HfS4Sn (space group Pmc21) / rVV10 / V/N: 23 A^3/atom